Simulation summary

| Formula | Symmetry | Functional | E$_g$ (r2SCANh) [eV] | r²SCANh direct–fundamental gap difference [eV] |
|---|---|---|---|---|
| MoBr$_2$Cl | Pmmn | r²SCANh | 3.16 | 0.00 |